According to r2SCAN+rVV10, polar orthorhombic (Pca21) HfO2 with La on 6.25% of the cation sites and Nb on 6.25% of the cation sites ((001) film at +2% biaxial strain, one quasi-random Hf28La2Nb2O64 cell, uniform polarization reversal with the polar and spacer layers swapping roles) (remark: this method missed its lab check; the path passes a structure below both polar states; real films switch at far lower fields) has an Ec (intrinsic, max. path slope, forward) of 22.7 MV/cm and an intrinsic coercive field from the maximum slope of the switching path, backward of 19.2 MV/cm.

At the r2SCAN+rVV10 level, ZrO2:Sn (Pca2₁, Sn on 6.25% of cation sites) (biaxially strained (0%) (111) film, single Zr30Sn2O64 SQS, coherent polarization reversal, O-crossing path through Pbcm (cation planes traversed)) (remark: this method missed its lab check; real films switch at far lower fields) shows an Ec (intrinsic, max. path slope, forward) of 13.4 MV/cm and an intrinsic coercive field from the maximum slope of the switching path, backward of 13.8 MV/cm.

At the DFT-r2SCAN level, Pca2₁ HfO2 with 6.25% Y on cation sites, compensated by vacancies on 1.56% of O sites (biaxially strained (-3%) (001) film, single Hf30Y2O63 SQS, coherent polarization reversal by exchange of the polar and nonpolar spacer layers) (remark: the same calculation in r2SCAN+rVV10 missed its lab check; real films switch at far lower fields) shows an Ec (intrinsic, max. path slope, forward) of 15.2 MV/cm and an intrinsic coercive field from the maximum slope of the switching path, backward of 11.7 MV/cm.

According to DFT-PBEsol, beryllium-doped wurtzite ZnO (25% of cation sites) ((0001)-oriented film at -2% epitaxial strain, biaxial, one Zn36Be12O48 special quasirandom structure, uniform switching through the hexagonal layered (h-BN-type) phase) (remark: the same calculation in r2SCAN+rVV10 missed its lab check; real films switch at far lower fields) has an Ec (intrinsic, max. path slope, forward) of 39.1 MV/cm and an intrinsic coercive field from the maximum slope of the switching path, backward of 41.3 MV/cm.

At the DFT-r2SCAN level, Pca2₁ ZrO2 with 6.25% La on cation sites, compensated by vacancies on 1.56% of O sites (biaxially strained (+2%) (001) film, single Zr30La2O63 SQS, coherent polarization reversal, O-crossing path through Pbcm (cation planes traversed)) (remark: the same calculation in r2SCAN+rVV10 missed its lab check; real films switch at far lower fields) shows an Ec (intrinsic, max. path slope, forward) of 14.7 MV/cm and an intrinsic coercive field from the maximum slope of the switching path, backward of 14.6 MV/cm.

According to r2SCAN+rVV10, polar orthorhombic Hf0.5Zr0.5O2 doped with 3.12% Mg (cation-site basis) with both compensating (1.56%) and uncompensated (1.56%) vacancies on the O sites (stress-free, single Zr16Hf15MgO62 special quasirandom structure, collective polarization reversal through the Pbcm intermediate with oxygen crossing the cation planes) (remark: this method missed its lab check; real films switch at far lower fields) has an Ec (intrinsic, max. path slope, forward) of 15.5 MV/cm and an intrinsic coercive field from the maximum slope of the switching path, backward of 14.9 MV/cm.

At the r2SCAN+rVV10 level, Pca2₁ Hf0.5Zr0.5O2 with 3.12% Zn on cation sites, compensated by vacancies on 1.56% of O sites (biaxially strained (-2%) (001) film, single Zr16Hf15ZnO63 SQS, coherent polarization reversal by exchange of the polar and nonpolar spacer layers) (remark: this method missed its lab check; real films switch at far lower fields) shows an Ec (intrinsic, max. path slope, forward) of 12.7 MV/cm and an intrinsic coercive field from the maximum slope of the switching path, backward of 10.9 MV/cm.

At the DFT-r2SCAN level, polar orthorhombic (Pca21) ZrO2 with N on 3.12% of the anion sites and H on 3.12% of the anion sites (homogeneous switching, Pca2_1 → Pbcm → Pca2_1 with O crossing the cation planes, stress-free Zr32O60N2H2 cell) (remark: the same calculation in r2SCAN+rVV10 missed its lab check; real films switch at far lower fields) shows an Ec (intrinsic, max. path slope, forward) of 15.2 MV/cm and an intrinsic coercive field from the maximum slope of the switching path, backward of 14.8 MV/cm.

According to DFT-PBEsol, polar Pca2₁ Hf0.5Zr0.5O2 with cation-site Y and anion-site H fractions of 6.25% and 3.12% respectively (stress-free, single Hf15Zr15Y2O62H2 special quasirandom structure, collective polarization reversal through the Pbcm intermediate with oxygen crossing the cation planes) (remark: the same calculation in r2SCAN+rVV10 missed its lab check; real films switch at far lower fields) has an Ec (intrinsic, max. path slope, forward) of 15.5 MV/cm and an intrinsic coercive field from the maximum slope of the switching path, backward of 15.3 MV/cm.

According to DFT-r2SCAN, polar o-ZrO2 co-doped on the cation sublattice with Sc (6.25%) and W (3.12%) (unstressed, a single quasi-random Zr29Sc2WO64 supercell, uniform P reversal in which polar and spacer layers trade places) (remark: the same calculation in r2SCAN+rVV10 missed its lab check; another path to the same state is lower; real films switch at far lower fields) has an Ec (intrinsic, max. path slope, forward) of 10.8 MV/cm and an intrinsic coercive field from the maximum slope of the switching path, backward of 9.8 MV/cm.

According to DFT-PBEsol, (Li, In)-codoped w-ZnO with Li on 16.7% and In on 16.7% of cation sites (zero stress, single Zn32Li8In8O48 SQS, homogeneous polarization switching via the nonpolar h-BN-like phase) (remark: the same calculation in r2SCAN+rVV10 missed its lab check; real films switch at far lower fields) has an Ec (intrinsic, max. path slope, forward) of 8.8 MV/cm and an intrinsic coercive field from the maximum slope of the switching path, backward of 8.0 MV/cm.

At the DFT (LDA) level, Pca2₁ HfO2 with 6.25% Lu on cation sites, compensated by vacancies on 1.56% of O sites (biaxially strained (-2%) (111) film, single Hf30Lu2O63 SQS, coherent polarization reversal by exchange of the polar and nonpolar spacer layers) (remark: the same calculation in r2SCAN+rVV10 missed its lab check; real films switch at far lower fields) shows an Ec (intrinsic, max. path slope, forward) of 12.1 MV/cm and an intrinsic coercive field from the maximum slope of the switching path, backward of 10.6 MV/cm.

At the DFT-r2SCAN level, polar Pca2₁ Hf0.5Zr0.5O2 with cation-site La and anion-site H fractions of 3.12% and 1.56% respectively (unstressed, a single quasi-random Zr16Hf15LaO63H supercell, uniform P reversal in which polar and spacer layers trade places) (remark: the same calculation in r2SCAN+rVV10 missed its lab check; another path to the same state is lower; real films switch at far lower fields) shows an Ec (intrinsic, max. path slope, forward) of 12.6 MV/cm and an intrinsic coercive field from the maximum slope of the switching path, backward of 10.9 MV/cm.

According to DFT (LDA), indium-doped wurtzite GaN (8.33% of cation sites) ((0001)-oriented film at -1% epitaxial strain, biaxial, one Ga44In4N48 special quasirandom structure, uniform switching through the hexagonal layered (h-BN-type) phase) (remark: the same calculation in r2SCAN+rVV10 missed its lab check; real films switch at far lower fields) has an Ec (intrinsic, max. path slope, forward) of 49.8 MV/cm and an intrinsic coercive field from the maximum slope of the switching path, backward of 49.8 MV/cm.

At the DFT-r2SCAN level, Pca2₁ Hf0.5Zr0.5O2 with 3.12% Ba on cation sites, compensated by vacancies on 1.56% of O sites ((111) epitaxial film, biaxial strain of 0%, alloy modelled by one Zr16Hf15BaO63 SQS, spatially uniform switching via a tetragonal structure) (remark: the same calculation in r2SCAN+rVV10 missed its lab check; real films switch at far lower fields) shows an Ec (intrinsic, max. path slope, forward) of 11.8 MV/cm and an intrinsic coercive field from the maximum slope of the switching path, backward of 5.5 MV/cm.

According to DFT (LDA), O-deficient orthorhombic Pca2_1 Hf0.5Zr0.5O2 with uncompensated vacancies on 1.56% of the O sites (biaxially strained (0%) (001) film, single Hf16Zr16O63 SQS, coherent polarization reversal by exchange of the polar and nonpolar spacer layers) (remark: the same calculation in r2SCAN+rVV10 missed its lab check; real films switch at far lower fields) has an Ec (intrinsic, max. path slope, forward) of 14.4 MV/cm and an intrinsic coercive field from the maximum slope of the switching path, backward of 12.4 MV/cm.

At the DFT-PBEsol level, Pca2₁ Hf0.5Zr0.5O2 with 6.25% Er on cation sites, compensated by vacancies on 1.56% of O sites (biaxially strained (-2%) (111) film, single Hf15Zr15Er2O63 SQS, coherent polarization reversal by exchange of the polar and nonpolar spacer layers) (remark: the same calculation in r2SCAN+rVV10 missed its lab check; real films switch at far lower fields) shows an Ec (intrinsic, max. path slope, forward) of 8.3 MV/cm and an intrinsic coercive field from the maximum slope of the switching path, backward of 6.8 MV/cm.

According to DFT-PBEsol, polar o-Hf0.5Zr0.5O2 co-doped on the cation sublattice with Mg (3.12%) and Ta (6.25%) (stress-free, single Zr15Hf14Ta2MgO64 special quasirandom structure, collective polarization reversal through the Pbcm intermediate with oxygen crossing the cation planes) (remark: the same calculation in r2SCAN+rVV10 missed its lab check; real films switch at far lower fields) has an Ec (intrinsic, max. path slope, forward) of 15.8 MV/cm and an intrinsic coercive field from the maximum slope of the switching path, backward of 16.0 MV/cm.

At the DFT-r2SCAN level, (Sr, Sn)-codoped w-AlN with Sr on 8.33% and Sn on 8.33% of cation sites (zero stress, single Al40Sr4Sn4N48 SQS, homogeneous polarization switching via the nonpolar h-BN-like phase) (remark: the same calculation in r2SCAN+rVV10 missed its lab check; real films switch at far lower fields) shows an Ec (intrinsic, max. path slope, forward) of 34.4 MV/cm and an intrinsic coercive field from the maximum slope of the switching path, backward of 33.2 MV/cm.

At the DFT (LDA) level, (Be, Sn)-codoped w-AlN with Be on 16.7% and Sn on 16.7% of cation sites (zero stress, single Al32Be8Sn8N48 SQS, homogeneous polarization switching via the nonpolar h-BN-like phase) (remark: the same calculation in r2SCAN+rVV10 missed its lab check; real films switch at far lower fields) shows an Ec (intrinsic, max. path slope, forward) of 27.0 MV/cm and an intrinsic coercive field from the maximum slope of the switching path, backward of 25.9 MV/cm.

At the DFT-PBEsol level, polar o-HfO2 co-doped on the cation sublattice with Sr (3.12%) and W (3.12%) (zero stress, one Hf30SrWO64 SQS supercell, coherent switching path through the t-phase) (remark: the same calculation in r2SCAN+rVV10 missed its lab check; probably an upper bound; the tetragonal structure is distorted; real films switch at far lower fields) shows an Ec (intrinsic, max. path slope, forward) of 13.2 MV/cm and an intrinsic coercive field from the maximum slope of the switching path, backward of 15.1 MV/cm.

At the DFT-r2SCAN level, wurtzite ZnO with Li on 16.7% of the cation sites and Ga on 16.7% of the cation sites (stress-free, one quasi-random Zn32Li8Ga8O48 cell, uniform polarization reversal through the layered hexagonal structure) (remark: the same calculation in r2SCAN+rVV10 missed its lab check; real films switch at far lower fields) shows an Ec (intrinsic, max. path slope, forward) of 14.8 MV/cm and an intrinsic coercive field from the maximum slope of the switching path, backward of 15.2 MV/cm.